trigonal VAlC2 in No. 156, +1% biaxial strain in the (0001) plane by LDA => calculated bandgap energy 0.00 eV
hexagonal Fe5Y in No. 191 by WC => electronic density of states near the Fermi level (within about 0.2 eV) 0.903 states/eV per atom, spin polarisation near the Fermi level 4.49 %, maximum local spin moment 1.981 Bohr magnetons
tetragonal ZnHg6S7 in No. 119 by r2SCAN (remark: doubtful: it includes the strain energy of another functional's geometry) => formation energy from the elements -0.28 eV per atom
monoclinic ordered PdGe0.25Si0.75 in No. 6 by RPBE => electronic density of states near the Fermi level (within about 0.2 eV) 0.281 states/eV per atom
trigonal ordered HgS0.5Se0.5 in No. 156 by Stillinger-Weber (force field) (remark: without LO-TO splitting) => ω_max(Γ) 339 cm⁻¹
W2Mo2S3Se5 in P3m1, at 4 GPa by vdW-DF-cx => calculated bandgap energy 0.38 eV
rhombohedral ordered Cd0.5Zn0.5O in No. 160 by PBEsol => bulk modulus K 118 GPa
rhombohedral AlFeO3 in No. 148 by PBE+U => lattice parameter along the a axis 4.957 angstrom, unit cell dimension c 13.58 angstrom
rhombohedral TiHfPb2O6 in No. 160 by PBEsol => CBM effective mass 1.14 mₑ
trigonal ordered WS0.75Se1.25 in No. 156, P3m1 order with 15% unlike pairs by LDA (remark: doubtful: it includes the strain energy of another functional's geometry) => total energy with respect to the P3m1 configuration with 30% unlike-atom pairs 2.064 meV atom⁻¹
rhombohedral ordered InP0.5Sb0.5 in No. 160 by PET-MAD-S 1.6+D3(BJ) (machine-learned potential) => G_VRH 23.74 GPa, VRH-averaged elastic modulus E 62.09 GPa, C11 88.60 GPa, C12 36.80 GPa, C13 32.92 GPa, C33 102.2 GPa
tetragonal SnGaFe6 in No. 123, at 10 GPa by PBEsol => lattice parameter along the a axis 3.652 angstrom, unit cell dimension c 7.159 angstrom, mass density 9.102 g cm⁻³, average distance from each atom to its closest neighbor 2.523 angstrom
rhombohedral Al9Sr5 in No. 166, +1% biaxial strain in the (0001) plane by PBE => relative change in the (0001) interplanar spacing -0.407 %
CuAu-I Al0.5In0.5As, -1.2% biaxial strain in the (001) plane by HSE06@PBE => calculated smallest direct gap 1.430 eV
tetragonal SrLi4Se2Br2 in No. 123 by HSE06@PBE => calculated bandgap energy 3.70 eV
triclinic Sn2Ge2SeS2Te in No. 1 by WC => harmonic mean of the directional hole effective masses 0.728 mₑ
trigonal Sc2Ge2S5 in No. 164 by rev-vdW-DF2 => CBM effective mass 0.38 mₑ
cubic potassium niobate in No. 221 by mBJ (remark: doubtful) => CBM effective mass 0.50 mₑ
hcp hafnium in No. 194 by PBE => lowest zone-center optical phonon frequency (negative if imaginary) 81.71 cm⁻¹
BiSbSeTe2, 2D sheet, +1% biaxial strain in its plane by PBE => calculated smallest direct gap 0.956 eV
monoclinic VSrAs2 in No. 14 by WC (remark: doubtful: it includes the strain energy of another functional's geometry) => formation energy from the elements -0.57 eV per atom
Zr2NC in R-3m by LDA => electronic density of states near the Fermi level (within about 0.2 eV) 0.248 states/eV per atom, ⟨vF⟩ 8.231 10⁵ m/s
trigonal Ta2WNbS3Te3Se2 in No. 156, -1% biaxial strain in the (0001) plane by rVV10 => relative change in the (0001) interplanar spacing 0.381 %
NbTaZr2S4Se4, 2D sheet, +1.5% biaxial strain in its plane by rev-vdW-DF2 => calculated bandgap energy 0.00 eV